Formula, Space group, Case, Method, Remark, Result
α-quartz SiO2, P3221, "interstitial C, charge 0, atom: Si with 3 O at 1.61 Å and 1 C at 1.87 Å, 1.9 Å from the defect", DFT (r2SCAN), -, Si Bader charge q (ground state) 3.11 e; defect-induced change in the Bader charge on silicon -0.12 e
hydrogen-terminated silicon (110) with one hydrogen atom on each outermost silicon atom, -, "surface Si atom (bonded to 3 Si, and to F of the adsorbate; level with the adsorbate-free surface's top heavy atom; one of 2 alike) beside reacted XeF2 (split into Xe (with no bond to the surface) and 2 × F (on Si)), coverage = 0.80/nm2", r2SCAN on r2SCAN+rVV10 geometries, other products may be lower, "ground-state q_Bader(Si) 0.83 e; Si Bader charge (core-hole state, incl. hole charge) -0.35 e"
β-Si3N4(0001) with 6.0 F and 6.0 NH per nm², -, "surface Si atom (bonded to F and 2 N, and to F of the adsorbate; 0.4 Å below the adsorbate-free surface's top heavy atom) beside reacted F2 (split into F (on N) and F (on Si)), coverage = 0.67/nm2", r2SCAN on r2SCAN+rVV10 geometries, other products may be lower, "ground-state q_Bader(Si) 3.18 e; Si Bader charge (core-hole state, incl. hole charge) 3.30 e"